Simulation summary

With r²SCAN+SOC, we obtain for the (101) surface of Ti5In4Al in P4/mmm (8.7 Å film) a workfunction of 3.67 eV.
Calculations on Nb5Mo4Al in P4/mmm with HSE06 hybrid DFT yield a density of states within about 0.2 eV of the Fermi energy of 0.419 states/eV per atom.
Calculations on Hf6IrSb2 in P31m with HSE06 hybrid DFT yield a density of states within about 0.4 eV of the Fermi energy of 0.440 states/eV per atom.
With DFT-LDA, we obtain for a neutral Se vacancy (3-fold site) in NaAlSe2 in C2/m (32-atom cell, from the pure elements) (remark: doubtful: it includes the strain energy of another functional's geometry) an E_f of 3.21 eV.
Calculations on the (110) surface of CaYPt2 in P4/mmm (7.3 Å film) with HISS+SOC yield a workfunction of 3.42 eV.
Calculations on K2Li2TiS4 in P1 with r2SCAN meta-GGA yield an E_f of -1.47 eV atom⁻¹.
With MEAM (force field), we obtain for the (11-20) surface of PtCu3 in R-3m (5.3 Å film) a surface energy of 1.64 J/m².
Calculations on a neutral Se vacancy (site 2 of 3) in a sheet of WMoSSe3 (36-atom cell) with DFT-LDA (remark: doubtful) yield an ionisation energy of 5.78 eV.